Calculated properties

tetragonal SnCl₂F (I4/mmm, no. 139), at 4 gigapascals; HSE06 hybrid DFT; calculated smallest direct gap 2.770 eV